Computed values

Within LAK on r2SCAN geometries, an O atom (bonded to 2 Ga and 1 Zn; 3.18 Å from the defect) at an O vacancy (charge 0; the missing O was bonded to 1 In, 2 Ga and 1 Zn; nearest metals Zn at 1.5 Å, Ga at 1.7 Å, Ga at 2.3 Å, In at 2.4 Å and Ga at 3.7 Å) in low-density amorphous InGaZnO4 (5.53 g/cm³) (remark: such values missed their lab check; a learned potential made the glass) is found to have a quadrupole coupling C_Q of ¹⁷O of 4.92 MHz.

The reaction Ga* + 3 F* + 3 HCl(g) → Ga vacancy + GaCl3(g) + 3 HF(g) at a top Ga atom (originally bonded to 5 F) on amorphous GaF3 (1.39 nm² cell) was studied in rev-vdW-DF2//r2SCAN+rVV10 (remark: r2SCAN+rVV10 missed its lab check on which materials etch; one site of one small amorphous model), where its overall reaction energy per atom removed equals 1.34 eV.

Within HSE, a cobalt substitutional on hafnium in monoclinic hafnium oxide (P2_1/c) (charge -2, spin 3/2, about C1 symmetry, nucleus: Co with 6 O at 2.06 to 2.29 Å, part of the defect and with the most spin) (remark: transition-metal guests' couplings missed their lab check; the orbital term is left out, and may be large) is found to have a principal ⁵⁹Co hyperfine value (smallest in size) of -144 MHz, a principal ⁵⁹Co hyperfine value (middle in size) of -178 MHz, a principal ⁵⁹Co hyperfine value (largest in size) of -205 MHz and a core-polarization part of the isotropic ⁵⁹Co hyperfine coupling of -238 MHz.

isolated Li atom on substrate-free 1T-SnS2 single layer with a cross-layer S vacancy pair on nearest-neighbour top and bottom sites was studied in RPBE on r2SCAN+rVV10 geometries (remark: the same calculation in r2SCAN+rVV10 missed its lab check), where its binding energy (at its deepest site, against the free atom, positive if bound) equals 2.50 eV, its energy relative to the free atom (at the transition state for passing through) equals -1.30 eV, its energy relative to an adatom on the pristine sheet (at its deepest site) equals 0.00 eV and its energy relative to an adatom on the pristine sheet (at the transition state for passing through) equals 1.20 eV.

Within LDA on r2SCAN+rVV10 geometries, a slab model of the monoclinic Hf0.5Zr0.5O2 (111) surface (P21/c, free-standing, 5 cation layers) (Hf and Zr in alternate planes, with 6 H2O taken up on each face per 49 Å² cell) (remark: not checked against measurements) is found to have an energy relative to the bulk monoclinic (P21/c) phase and free H2O at 0 K of -385.7 meV per cation.

Within r²SCAN, a Ge DB (back bonds: 2 Ge, 1 O) + H near the SiO2/Ge(001) interface (0.6 Å into the Ge from interface 1) (remark: one site in one model; this method missed its lab check) is found to have a Ge-H bond length (charge state 0) of 1.528 Å, a harmonic Ge-H stretch wavenumber (charge state 0) of 2137 cm-1, an anharmonic Ge-H stretch wavenumber (charge state 0) of 2075 cm-1, a harmonic Ge-D stretch wavenumber (charge state 0) of 1522 cm-1 and an anharmonic Ge-D stretch wavenumber (charge state 0) of 1490 cm-1.

Within DLPNO-CCSD(T)/CBS//B3LYP-D4 plus ωB97M-V/SMD solvation with no outer waters, the reaction of [Zn(H2O)6]²⁺ with C2H2N3⁻ in water to give [Zn(C2H2N3)(H2O)5]⁺ and H2O (ligand, in any protonation state: 1,2,3-triazole) (remark: the same calculation in ωB97M-V/SMD missed its lab check; the method's mean absolute error on like measurements is 9.5 log units) is found to have a log10 of the binding constant at 25 °C of 8.3.

the gas-phase dissociation Zr(NH2)2(NMe2)2 → Zr(NH2)(NMe2)2 + NH2 was studied in r2SCAN-D4//ωB97X-D3(BJ) (remark: not checked against measurements), where its bond dissociation energy at 0 K equals 4.01 eV.

Within HSE06 on r2SCAN geometries, an O atom (bonded to 3 In and 1 Zn; 3.40 Å from the defect) at interstitial H (charge -1; as a hydroxyl; nearest metals In at 2.6 Å, In at 2.6 Å, Zn at 2.7 Å, In at 2.7 Å and In at 2.9 Å) in amorphous In-Zn-O with In:Zn = 1:1 (remark: such values missed their lab check; a learned potential made the glass; it may ionize in a larger cell; metals trap two of the electrons, and in HSE06 such forms are almost never as stable as charge +1) is found to have a quadrupole coupling C_Q of ¹⁷O of -1.75 MHz.

the second transition state in the aqueous cleavage of the Ge-H bond of Ge(GeH3)3-H (a cluster model of germanium) by OH⁻ (3 further explicit waters, etchant at 1 mol/L, direct path with no adduct; at this point: H transfer) was studied in B3LYP-D4/C-PCM, where its Ge-H distance (bond to the leaving group) equals 3.418 Å and its magnitude of the imaginary frequency equals 1303 cm-1.

NbF5 + (CH3)2NNH2 → Nb(CH3N(CH3)NH)F4 + HF (protonolysis, gas phase) was studied in transition-state theory with Eckart tunneling on CCSD(T)//ωB97X-D3(BJ) (remark: the same calculation in ωB97M-V missed its lab check on rates; the pair may be trapped as a complex; its basis overbinds saddles with such heavy atoms, so the barrier is probably too low), where its log10 of the rate constant in cm³ molecule⁻¹ s⁻¹ (100 °C, high-pressure limit) equals -14.2, its log10 of the rate constant in cm³ molecule⁻¹ s⁻¹ (200 °C, high-pressure limit) equals -14.4, its log10 of the rate constant in cm³ molecule⁻¹ s⁻¹ (300 °C, high-pressure limit) equals -14.5 and its log10 of the rate constant in cm³ molecule⁻¹ s⁻¹ (400 °C, high-pressure limit) equals -14.5.

A Zn atom (bonded to 4 O; 3.49 Å from the defect) at an O vacancy holding one H (charge -1; as H on metal; the missing O was bonded to 1 In, 1 Ga and 1 Zn; nearest metals Ga at 2.0 Å, In at 2.1 Å, Zn at 2.4 Å, In at 3.2 Å and Zn at 3.5 Å) in amorphous In-Ga-Zn-O (In:Ga:Zn = 1:1:4) was studied in r²SCAN (remark: not checked against measurements; a learned potential made the glass; it may ionize in a larger cell; metals trap two of the electrons, and in HSE06 such forms are almost never as stable as charge +1; without the cell's charged background, about 0.2 eV higher per unit of positive charge; with the core hole its sign may differ), where its initial-state Zn 1s binding-energy shift (relative to its element's mean in the defect-free film) equals 0.64 eV and its initial-state Zn 1s binding-energy shift (relative to the same atom without the defect) equals 0.27 eV.

Within rev-vdW-DF2 with HSE06 band edges, a hydrogen substitutional on oxygen in periclase (magnesium oxide) (with the pure elements as reservoirs) (remark: not checked against measurements) is found to have a formation energy with Fermi level in mid gap of 4.96 eV and a most stable charge with Fermi level in mid gap of 1 e.

Within r²SCAN, the Σ21 (4-21)[11-2] symmetric tilt grain boundary in diamond-cubic Si (remark: from thin grains and few k-points, so it can be tenths of an eV off) is found to have a computed band gap of 1.07 eV.

*CHOH → *CH + *OH on the Si-terminated (111) facet of NiSi2 was studied in r2SCAN+rVV10//rev-vdW-DF2 (remark: not checked against measurements), where its reaction energy (each species adsorbed separately) equals -1.24 eV.

one hydrogen atom per cell adsorbed on MnP-type PtSi(010) (134 Å² surface cell) was studied in r²SCAN, where its mean Si-H bond length between added atoms and the substrate equals 1.49 Å.

the aqueous oxidation of the Si-H bond of Si(OSiH3)3-H (a cluster model of silicon's native oxide) by H2O2 with HF (3 further explicit waters, etchant at 1 mol/L, its parts already together, multistep oxidation) was studied in r2SCAN-D4/SMD//B3LYP-D4 (remark: this method missed its lab check), where its Gibbs energy of the reactant complex relative to the separated reactants (25 °C) equals 34.5 kJ/mol, its Gibbs energy of the intermediate relative to the separated reactants (adduct, 25 °C) equals 71.2 kJ/mol, its Gibbs energy of the second transition state relative to the separated reactants (H-O forms, Si-H breaks, O-O breaks and H transfer, 25 °C) equals 65.5 kJ/mol and its Gibbs energy of the product complex relative to the separated reactants (25 °C) equals -431.2 kJ/mol.

CH3C(CH)N adsorbed on Si-terminated Mo3Si(110) was studied in optB88-vdW//rev-vdW-DF2 (remark: the same calculation in rev-vdW-DF2 missed its lab check), where its formation energy (against CH4(g), NH3(g) and H2(g)) equals 2.26 eV.

the step in which adsorbed HCOOH and adsorbed Cl react to give adsorbed HCOO and adsorbed HCl on Ru(0001) was studied in harmonic transition-state theory on r2SCAN+rVV10//rev-vdW-DF2 (remark: the same calculation in rev-vdW-DF2 missed its lab check on barriers), where its log10 of the forward rate constant in s⁻¹ (200 °C, per site at unit coverages) equals 3.2, its log10 of the forward rate constant in s⁻¹ (300 °C, per site at unit coverages) equals 4.8, its log10 of the forward rate constant in s⁻¹ (400 °C, per site at unit coverages) equals 5.9 and its log10 of the backward rate constant in s⁻¹ (300 °C, per site at unit coverages) equals 11.5.

the CH adlayer on the Mo/N-terminated β-Mo2N(001) surface (1.08 nm² cell) was studied in RPBE//rev-vdW-DF2 (remark: not checked against measurements), where its mean formation energy per adsorbate (0.9 per nm², against CH4(g) and H2(g)) equals 0.78 eV, its mean formation energy per adsorbate (3.7 per nm², against CH4(g) and H2(g)) equals 1.03 eV and its mean formation energy per adsorbate (5.6 per nm², against CH4(g) and H2(g)) equals 1.20 eV.

Within binary-encounter-Bethe (BEB) theory on Hartree-Fock orbitals with an ωB97M-V threshold, gaseous HfCpF (name: (cyclopentadienyl)fluorohafnium) (remark: not checked against measurements; its ionization threshold is unsure; Hartree-Fock's electronic state may differ from DFT's; spin-contaminated) is found to have a peak total electron-impact ionization cross section of 16.1 Å² and an electron energy at the peak of the ionization cross section of 73 eV.

the gas-phase dissociative electron attachment e⁻ + BH2(NEt2) → BH2⁻ + NEt2 was studied in CCSD(T)//ωB97X-D3(BJ) (remark: not checked against measurements; a ground state's spin is unsure), where its thermochemical threshold energy at 0 K equals 5.36 eV.

Within ωB97M-V/C-PCM//B3LYP-D4, cleavage of the Si–O bond in Si(CH3)(OH)2-OSiH3, a molecular model of low-k organosilicate glass, by the H2F3⁻ ion in water (3 further explicit waters, etchant at 1 mol/L, associative path) (remark: this method missed its lab check) is found to have a Gibbs energy barrier at 25 °C (largest rise from the reactants or any minimum reached first) of 55.8 kJ/mol and a log10 of the Eyring rate per bond in s⁻¹ (25 °C, 1 mol/L of etchant) of 3.0.

cleavage of fluorine from surface-bound AlHF2, with AlHF and F both staying adsorbed, on RuAl(100) terminated by aluminum was studied in r2SCAN+rVV10//rev-vdW-DF2 (remark: the same calculation in rev-vdW-DF2 missed its lab check), where its activation barrier from the adsorbed reactant equals 1.21 eV and its energy of the transition state relative to the gas-phase reactant equals -1.53 eV.

A B atom (in BCl3HHfO2; bonded to 2 O, and to O of the surface) of the adsorbed product of the step B-O-H* + HfCl4 → B-O-HfCl3* + HCl (earlier: BCl3 binds at O-H and loses Cl as HCl, then H2O replaces the grafted group's Cl with OH, releasing HCl (twice)) on (101) surface of α-cristobalite SiO2 with a single-silanol density of 4.9 nm⁻² (coverage 0.61 per nm²) was studied in PBEsol ΔSCF on r2SCAN+rVV10 geometries (remark: its lab check passed, but had no case like this; the product may have lower forms), where its core-level B 1s binding energy (from the vacuum level of the adsorbate-free surface, calibrated to one measured line) equals 198.76 eV.

dissociative electron ionisation of an isolated InI2 molecule into InI⁺, atomic iodine and 2 outgoing electrons was studied in B2GP-PLYP-D3(BJ)//ωB97X-D3(BJ) (remark: not checked against measurements), where its thermochemical threshold energy at 0 K equals 9.74 eV.

Within transition-state theory on optB88-vdW//r2SCAN+rVV10, the reaction [C5H7O2]* + Mo(NMe2)4 → NMe2* + [C5H7O2]Mo(NMe2)3 (Mo(NMe2)4 = tetrakis(dimethylamido)molybdenum) at a full inhibitor layer of acetylacetone (enol) (bound by Hacac + NH2* → C5H7O2* + NH3; 3.4 per nm²) on NH2/NH-terminated amorphous Si3N4 (4.3 NH2/nm², 4.3 NH/nm²) (1.16 nm² cell, gas at 10 Pa) (remark: not checked against measurements; from a constrained structure, not a true saddle; its edge-sharing tetrahedra may be unusually reactive; one patch of a glass that a learned potential made; the slab has a lower form; with estimated vibrations) is found to have a Arrhenius activation energy of the reaction from the adsorbed state (250 °C) of 5.54 eV, a log10 of the rate constant of the reaction from the adsorbed state in s⁻¹ (250 °C) of -40.3 and a log10 of the reaction probability per collision (250 °C) of -49.2.

Within r²SCAN, a free-standing 0.46 nm diameter [111] nanowire of Al3Sc (Pm-3m) (7 atoms per repeat, as Al5Sc2) (remark: this method missed its lab check on elements' work functions; partly reconstructed from the ideal cut; magnetic here, unlike the bulk, perhaps spuriously) is found to have a work function of 3.56 eV.

Within LAK on r2SCAN geometries, an O atom (neighbours Zn at 1.98 Å (which has 4 O), Zn at 2.02 Å (4 O), Zn at 2.12 Å (4 O), In at 2.15 Å (5 O); 2.67 Å from the defect) at an O vacancy holding two H (charge +1; as two H on metals; the missing O was bonded to 1 In and 3 Zn; nearest metals Zn at 1.7 Å, In at 1.9 Å, Zn at 2.2 Å, Zn at 2.7 Å and In at 3.2 Å) in amorphous In-Zn-O with In:Zn = 1:2 (remark: a learned potential made the glass; this form is never the stable one in HSE06) is found to have a net s spin on the atom (in its PAW sphere) of 0.002 electrons and a net p spin on the atom (in its PAW sphere) of 0.060 electrons.

Within B2GP-PLYP-D3(BJ)//ωB97X-D3(BJ), the gas-phase dissociative electron attachment e⁻ + isoprene → CH2CHC(CH2)2 + H⁻ (parent molecule: 2-methyl-1,3-butadiene) (remark: not checked against measurements; spin-contaminated) is found to have a thermochemical threshold energy at 0 K of 3.30 eV.

Within rev-vdW-DF2, the decomposition of SiH3SiH2* into SiH3* + SiH2* on the Si-terminated (021) facet of TiSi2 in the C49 structure (cell axes a < c < b) (remark: not checked against measurements) is found to have a reaction energy (each species adsorbed separately) of -0.47 eV.

monolayer H-MoTe2 on a polar monolayer of α-In2Se3-type Ga2S3 (1×1 on 1×1 cells, the polar layer strained to fit, the polar layer's dipole towards H-MoTe2, which lies on its fourfold side) was studied in HSE06-D3(BJ) on r2SCAN+rVV10 geometries (remark: not checked against measurements), where its electrostatic potential step (vacuum above minus below) equals 1.670 V.